Relaxed structures from a DFT study of these cases:
- Sb in place of one Al atom in the top plane of the Al-terminated NiAl(100) surface
- Sb in place of one Al atom 2.9 Å below the Al-terminated NiAl(100) surface
- Sb in place of one Al atom 5.7 Å below the Al-terminated NiAl(100) surface

They can include metastable forms, forms that only their symmetry keeps from distorting, and reference structures, such as a clean host or a free molecule. Many lattices were held, and may come from another functional. Learned potentials proposed many of the starting structures, and made any amorphous part.

A slab (39 Al, 32 Ni and 1 Sb atoms), relaxed in rev-vdW-DF2 with the first 24 atoms held:
72
Lattice="8.1419 0 0 0 8.1419 0 0 0 25" pbc="T T F"
Al 2.035 0 5.5
Al 6.106 0 5.5
Al 0 2.035 5.5
Al 4.071 2.035 5.5
Al 2.035 4.071 5.5
Al 6.106 4.071 5.5
Al 0 6.106 5.5
Al 4.071 6.106 5.5
Ni 0 0 6.939
Ni 4.071 0 6.939
Ni 2.035 2.035 6.939
Ni 6.106 2.035 6.939
Ni 0 4.071 6.939
Ni 4.071 4.071 6.939
Ni 2.035 6.106 6.939
Ni 6.106 6.106 6.939
Al 2.035 0 8.379
Al 6.106 0 8.379
Al 0 2.035 8.379
Al 4.071 2.035 8.379
Al 2.035 4.071 8.379
Al 6.106 4.071 8.379
Al 0 6.106 8.379
Al 4.071 6.106 8.379
Ni 2.03 2.036 9.837
Ni 6.111 2.036 9.837
Ni 0 4.074 9.832
Ni 4.071 4.076 9.837
Ni 2.032 6.107 9.832
Ni 6.109 6.106 9.832
Ni 0 8.139 9.832
Ni 4.071 8.137 9.837
Al -0.001 2.036 11.259
Al 4.071 2.036 11.25
Al 2.033 4.074 11.26
Al 6.109 4.074 11.26
Al 0 6.107 11.259
Al 4.071 6.107 11.259
Al 2.033 8.139 11.26
Al 6.109 8.139 11.259
Ni 2.031 2.036 12.669
Ni 6.111 2.036 12.669
Ni 0 4.076 12.696
Ni 4.071 4.076 12.669
Ni 2.031 6.107 12.697
Ni 6.111 6.107 12.696
Ni 0 8.137 12.696
Ni 4.071 8.138 12.669
Al 2.035 0 14.124
Al 6.107 -0.001 14.123
Al 0 2.036 14.139
Al 4.07 2.036 14.102
Al 2.035 4.073 14.123
Al 6.108 4.072 14.123
Al 0.001 6.107 14.141
Al 4.072 6.107 14.139
Ni 4.071 0.01 15.575
Ni 2.043 2.037 15.575
Ni 6.096 2.035 15.573
Ni 0.001 4.101 15.63
Ni 4.072 4.064 15.575
Ni 2.006 6.108 15.63
Ni 6.139 6.106 15.631
Ni 0 8.111 15.63
Al 2.08 0.045 16.972
Al 6.062 0.044 16.972
Al 4.07 2.037 16.976
Al 8.141 2.035 16.969
Al 2.081 4.029 16.972
Al 6.064 4.026 16.972
Al 4.072 6.108 16.969
Sb 0.002 6.107 17.504

A slab (39 Al, 32 Ni and 1 Sb atoms), relaxed in rev-vdW-DF2 with the first 24 atoms held:
72
Lattice="8.1419 0 0 0 8.1419 0 0 0 25" pbc="T T F"
Al 2.035 0 5.5
Al 6.106 0 5.5
Al 0 2.035 5.5
Al 4.071 2.035 5.5
Al 2.035 4.071 5.5
Al 6.106 4.071 5.5
Al 0 6.106 5.5
Al 4.071 6.106 5.5
Ni 0 0 6.939
Ni 4.071 0 6.939
Ni 2.035 2.035 6.939
Ni 6.106 2.035 6.939
Ni 0 4.071 6.939
Ni 4.071 4.071 6.939
Ni 2.035 6.106 6.939
Ni 6.106 6.106 6.939
Al 2.035 0 8.379
Al 6.106 0 8.379
Al 0 2.035 8.379
Al 4.071 2.035 8.379
Al 2.035 4.071 8.379
Al 6.106 4.071 8.379
Al 0 6.106 8.379
Al 4.071 6.106 8.379
Ni 2.035 2.035 9.846
Ni 6.108 2.035 9.833
Ni 4.072 4.076 9.838
Ni 8.139 4.076 9.841
Ni 2.033 6.106 9.831
Ni 6.106 6.106 9.823
Ni 4.072 8.137 9.838
Ni 8.139 8.137 9.841
Al 4.077 2.035 11.261
Al 8.139 2.035 11.263
Al 2.034 4.081 11.265
Al 6.106 4.078 11.266
Al 4.07 6.106 11.271
Al 8.139 6.106 11.276
Al 2.034 8.131 11.265
Al 6.106 8.135 11.266
Ni 2.043 2.035 12.647
Ni 6.105 2.035 12.682
Ni 4.082 4.076 12.693
Ni 8.129 4.082 12.696
Ni 2.031 6.106 12.716
Ni 6.104 6.106 12.704
Ni 4.082 8.136 12.693
Ni 8.128 8.13 12.696
Al 4.1 2.035 14.132
Al 8.134 2.035 14.12
Al 2.041 4.078 14.117
Al 2.041 8.135 14.116
Al 6.102 0.002 14.163
Al 6.102 4.069 14.163
Al 4.063 6.106 14.177
Al 8.118 6.106 14.23
Ni 2.061 2.035 15.495
Ni 0.013 0.046 15.563
Ni 4.079 0.002 15.632
Ni 0.013 4.024 15.563
Ni 4.079 4.068 15.632
Ni 2.002 6.106 15.627
Ni 6.042 6.107 15.63
Ni 6.142 2.036 15.732
Al 1.993 0.013 16.944
Al 1.993 4.058 16.944
Al 0.086 2.035 16.99
Al 4.036 2.035 16.96
Al 6.185 4.095 17.023
Al 6.185 8.118 17.024
Al 3.929 6.106 17.087
Sb 5.935 6.106 18.835

A slab (39 Al, 32 Ni and 1 Sb atoms), relaxed in rev-vdW-DF2 with the first 24 atoms held:
72
Lattice="8.1419 0 0 0 8.1419 0 0 0 25" pbc="T T F"
Al 2.035 0 5.5
Al 6.106 0 5.5
Al 0 2.035 5.5
Al 4.071 2.035 5.5
Al 2.035 4.071 5.5
Al 6.106 4.071 5.5
Al 0 6.106 5.5
Al 4.071 6.106 5.5
Ni 0 0 6.939
Ni 4.071 0 6.939
Ni 2.035 2.035 6.939
Ni 6.106 2.035 6.939
Ni 0 4.071 6.939
Ni 4.071 4.071 6.939
Ni 2.035 6.106 6.939
Ni 6.106 6.106 6.939
Al 2.035 0 8.379
Al 6.106 0 8.379
Al 0 2.035 8.379
Al 4.071 2.035 8.379
Al 2.035 4.071 8.379
Al 6.106 4.071 8.379
Al 0 6.106 8.379
Al 4.071 6.106 8.379
Ni 2.04 2.036 9.834
Ni 6.102 2.035 9.834
Ni 0 4.076 9.833
Ni 4.071 4.075 9.835
Ni 2.04 6.107 9.835
Ni 6.103 6.107 9.835
Ni 0 8.137 9.834
Ni 4.071 8.138 9.835
Al 0 2.035 11.21
Al 4.071 2.036 11.253
Al 2.04 4.075 11.261
Al 6.103 4.075 11.262
Al 0.001 6.107 11.253
Al 4.072 6.107 11.272
Al 2.039 8.139 11.262
Al 6.104 8.139 11.262
Ni 4.072 0.003 12.694
Ni 2.086 2.036 12.675
Ni 6.056 2.036 12.674
Ni 0.001 4.121 12.672
Ni 4.072 4.07 12.694
Ni 2.035 6.107 12.693
Ni 6.11 6.106 12.694
Ni 0.001 8.092 12.676
Sb -0.001 2.038 14.189
Al 4.071 2.037 14.181
Al 2.086 4.12 14.17
Al 6.058 4.121 14.171
Al 0.004 6.104 14.18
Al 4.074 6.108 14.166
Al 2.087 8.094 14.17
Al 6.058 8.093 14.17
Ni 4.073 0.004 15.683
Ni 2.084 2.035 15.735
Ni 6.053 2.037 15.735
Ni 0 4.12 15.743
Ni 4.071 4.071 15.68
Ni 2.038 6.106 15.681
Ni 6.113 6.107 15.68
Ni 0.003 8.089 15.725
Al 4.075 6.109 17.035
Al 4.069 2.038 17.094
Al 2.049 4.083 17.06
Al 6.093 4.085 17.061
Al 0.004 6.11 17.094
Al 2.047 8.13 17.059
Al 6.099 8.131 17.059
Al 8.14 2.032 17.156

A slab (39 Al, 32 Ni and 1 Sb atoms), relaxed in rev-vdW-DF2 with the first 24 atoms held:
72
Lattice="8.1419 0 0 0 8.1419 0 0 0 25" pbc="T T F"
Al 2.035 0 5.5
Al 6.106 0 5.5
Al 0 2.035 5.5
Al 4.071 2.035 5.5
Al 2.035 4.071 5.5
Al 6.106 4.071 5.5
Al 0 6.106 5.5
Al 4.071 6.106 5.5
Ni 0 0 6.939
Ni 4.071 0 6.939
Ni 2.035 2.035 6.939
Ni 6.106 2.035 6.939
Ni 0 4.071 6.939
Ni 4.071 4.071 6.939
Ni 2.035 6.106 6.939
Ni 6.106 6.106 6.939
Al 2.035 0 8.379
Al 6.106 0 8.379
Al 0 2.035 8.379
Al 4.071 2.035 8.379
Al 2.035 4.071 8.379
Al 6.106 4.071 8.379
Al 0 6.106 8.379
Al 4.071 6.106 8.379
Ni 0.053 0 9.831
Ni 4.017 0 9.831
Ni 2.035 2.036 9.847
Ni 6.106 2.089 9.831
Ni 0 4.071 9.847
Ni 4.07 4.071 9.847
Ni 2.035 6.105 9.847
Ni 6.106 6.053 9.831
Sb 6.106 -0.001 11.311
Al 0.046 2.082 11.3
Al 4.024 2.082 11.301
Al 2.035 4.07 11.297
Al 6.106 4.07 11.305
Al 0.046 6.059 11.301
Al 4.024 6.059 11.301
Al 2.035 8.141 11.305
Ni 2.035 2.034 12.752
Ni 6.106 2.085 12.784
Ni 0 4.07 12.752
Ni 4.07 4.07 12.752
Ni 2.035 6.105 12.752
Ni 6.106 6.055 12.784
Ni 0.05 8.141 12.784
Ni 4.02 8.141 12.784
Al 0.005 2.039 14.212
Al 4.064 2.039 14.212
Al 2.034 4.069 14.203
Al 6.105 4.07 14.221
Al 0.004 6.1 14.212
Al 4.064 6.1 14.212
Al 2.034 8.14 14.221
Al 6.105 -0.001 14.27
Ni 2.034 2.037 15.712
Ni 6.105 2.035 15.71
Ni 0.003 4.069 15.711
Ni 4.065 4.068 15.712
Ni 2.034 6.099 15.711
Ni 6.105 6.104 15.71
Ni -0.001 8.14 15.711
Ni 4.068 8.139 15.71
Al 4.069 2.032 17.07
Al 8.14 2.033 17.07
Al 2.034 4.068 17.072
Al 6.105 4.069 17.068
Al 4.069 6.104 17.07
Al 8.14 6.104 17.07
Al 2.034 8.138 17.068
Al 6.104 8.14 17.094
